Calculated properties

According to r²SCAN+rVV10, Se substituting for Br (site 2 of 3) in CuFeBr3I (space group P1) (1 in 12) has a largest local magnetic moment (spin contribution) of 3.758 μ_B.

At the DFT-LDA level, the neutral point defect Hᵢ in tetragonal NpAsS (space group P4/nmm) (24-atom supercell) shows a density of electronic states g(E) within roughly 0.4 eV on either side of the Fermi level of 1.707 states/eV per atom, a spin polarization P close to the Fermi level of 84.57 %, a net spin magnetic moment per cell of 27.77 μ_B and a largest local magnetic moment (spin contribution) of 3.116 μ_B.

At the optB88-vdW level, the point defect Al_Mg in tetragonal Ga₂TiMg (space group P4/mmm) (1/8 substitution) shows a density of electronic states g(E) within roughly 0.4 eV on either side of the Fermi level of 0.426 states/eV per atom.

According to DFT-LDA, a (101̄0)-cut slab of Al₃Ga₂IrSc₃ (thickness t ≈ 12 Å (ordered-cell indices), Sn substitution at the outermost Ga sites) (remark: doubtful: the average over energy may be far from the value at the Fermi level itself, and can even change the other way) has a density of electronic states g(E) within roughly 0.2 eV on either side of the Fermi level of 0.691 states/eV per atom.

At the r²SCAN+D3(BJ) level, the (101̄0) facet of trigonal Au₄Y₂Mg₃ (space group P3̄m1) (thickness t = 12.3 Å) (remark: doubtful: the cell's symmetry or starting geometry may have kept it from a lower structure) shows a surface energy of 1.39 J/m².

According to HSEsol, the (100) surface of CdZn4S5 (space group Imm2) (5.8 Å film) has an electron affinity of 3.41 eV.

At the GGA-PBEsol level, the point defect Al_Zn (site 1 of 2) in orthorhombic ordered Hg₀.₂₅Zn₀.₇₅Te (space group Pmm2) (1/12 substitution) shows a calculated widest band gap in the vicinity of the Fermi level of 0.515 eV and a calculated HOMO-LUMO energy gap ΔEHL of 0.000 eV.

According to GGA-PBEsol, orthorhombic InAuLa (space group Pnma) has a formation energy from the elements of -0.74 eV/atom.

According to HISS, the (100) facet of orthorhombic ordered Ga₀.₆Al₀.₄P₀.₆Sb₀.₄ (space group Imm2) (thickness t = 4.0 Å) has an electron affinity of 3.63 eV.

According to PET-MAD-S 1.6 (machine-learned potential), the neutral point defect Heᵢ in rhombohedral LaGe₃ (space group R3̄m) (48-atom supercell, Ge-rich conditions) has a formation energy of 2.03 eV.

According to r²SCAN+D3(BJ), monoclinic ordered BiSbS₁.₅Te₁.₅ (space group Pm) has an average interlayer distance d of 10.16 Å.

At the EAM (force field) level, WMo4Ni (space group P-1) shows a mean atomic volume of 15.2 A^3/atom.